Compound & Symmetry & Theory & Formation energy [eV per atom] & experiment \\
\hline
Y2Mn3O6 & P-1, #2 & r2SCAN+U & -2.77 & - \\
calcium tungstate (CaWO4) & I4_1/a, #88 & PBE & -2.66 & formation enthalpy = -1641 kJ/mol (tetragonal) \\
ScV2Al4 & I4/mmm, #139 & r²SCAN & -0.41 & - \\
LuAP (LuAlO3) & R3c, #161 & HSE06 & -3.38 & - \\
CaPb2IrO6 & P2_1/c, #14 & r²SCAN & -1.52 & - \\
ZrSi2S6 & C222 & optB86b-vdW & -0.83 & - \\
PuZrN2 & I4_1/amd, #141 & r²SCAN & -1.76 & - \\
SrCaSiO4 & Pnma & r²SCAN & -3.26 & - \\
Be(BH4)H & I2_12_12_1, #24 & PBE & -0.09 & - \\
Pd2HgTe & Fm-3m, #225 & r2SCAN+rVV10 & -0.12 & - \\
Mn3PtBe & I4mm, #107 & r²SCAN & -0.28 & - \\
Li2CoSnO4 & I-4m2 & r2SCAN+U & -1.90 & - \\
RuOCl2·2H2O & C2/m, #12 & r2SCAN+rVV10 & -1.04 & - \\
Fe4O5 & P1, #1 & r2SCAN+U & -1.51 & - \\
Cu3FeS8 & P2/m, #10 & PBE & -0.19 & - \\
Sr2NiN2 & I4/mmm, #139 & r²SCAN & -0.73 & - \\